r2SCAN gives orthorhombic TaNiTe2 (Pmna, orthorhombic) a ΔHf of -0.42 eV atom⁻¹.